Simulation summary

According to PET-OMat-S (machine-learned potential), HfTiGe2 (P2/m, No. 10) has a ΔHf of -0.47 eV per atom.